Calculated properties

[r2SCAN] CaGaF5 (space group #15): elastic constant (C44) = 40.8 GPa, elastic constant (C55) = 61.1 GPa, elastic constant (C66) = 20.2 GPa, elastic constant (C15) = 58.9 GPa, elastic constant (C25) = -20.1 GPa, elastic constant (C35) = -22.6 GPa
[r2SCAN] ScFe2BP (space group #107): elastic constant (C11) = 231 GPa, elastic constant (C12) = 137 GPa, elastic constant (C13) = 79.7 GPa, elastic constant (C33) = 313 GPa, elastic constant (C44) = 113 GPa, elastic constant (C66) = 135 GPa
[r2SCAN+rVV10] Al2Se2S (space group #109): elastic constant (C11) = 83.0 GPa, elastic constant (C12) = 14.5 GPa, elastic constant (C13) = 11.2 GPa, elastic constant (C33) = 50.2 GPa, elastic constant (C44) = 20.5 GPa, elastic constant (C66) = 2.9 GPa
[r2SCAN] ScMgZn2 (space group Fm-3m): elastic constant (C11) = 110 GPa, elastic constant (C12) = 55.1 GPa, elastic constant (C44) = 73.3 GPa
[r2SCAN] Ta2Ni3Ir3 (space group #47): elastic constant (C11) = 440 GPa, elastic constant (C12) = 239 GPa, elastic constant (C13) = 215 GPa, elastic constant (C22) = 438 GPa, elastic constant (C23) = 204 GPa, elastic constant (C33) = 416 GPa
[r2SCAN+U] Mg2ScMoO6 (space group P1): elastic constant (C24) = -4.8 GPa, elastic constant (C25) = 4.6 GPa, elastic constant (C26) = -4.1 GPa, elastic constant (C34) = -0.6 GPa, elastic constant (C35) = -4.8 GPa, elastic constant (C36) = -2.7 GPa
[r2SCAN+rVV10] Ba9As4S15 (space group #160): elastic constant (C11) = 58.4 GPa, elastic constant (C12) = 24.3 GPa, elastic constant (C13) = 25.7 GPa, elastic constant (C33) = 54.2 GPa, elastic constant (C44) = 19.1 GPa, elastic constant (C14) = -5.2 GPa
[r2SCAN] La3Ni4Zn2 (space group #12): elastic constant (C11) = 115 GPa, elastic constant (C12) = 63.3 GPa, elastic constant (C13) = 62.3 GPa, elastic constant (C22) = 131 GPa, elastic constant (C23) = 65.8 GPa, elastic constant (C33) = 111 GPa
[r2SCAN] BaTi(PO4)2 (space group C2/m): elastic constant (C44) = 48.8 GPa, elastic constant (C55) = 38.5 GPa, elastic constant (C66) = 54.8 GPa, elastic constant (C15) = -19.3 GPa, elastic constant (C25) = -16.0 GPa, elastic constant (C35) = -8.1 GPa
[r2SCAN] VRhSi (space group #62): elastic constant (C44) = 112 GPa, elastic constant (C55) = 94.3 GPa, elastic constant (C66) = 124 GPa
[r2SCAN] CaMgIn3 (space group I-4m2): elastic constant (C11) = 76.4 GPa, elastic constant (C12) = 26.8 GPa, elastic constant (C13) = 22.4 GPa, elastic constant (C33) = 102 GPa, elastic constant (C44) = 25.7 GPa, elastic constant (C66) = 18.2 GPa
[r2SCAN] BaIrZnIn2 (space group #123): elastic constant (C11) = 195 GPa, elastic constant (C12) = 17.6 GPa, elastic constant (C13) = 15.2 GPa, elastic constant (C33) = 161 GPa, elastic constant (C44) = 18.3 GPa, elastic constant (C66) = 12.5 GPa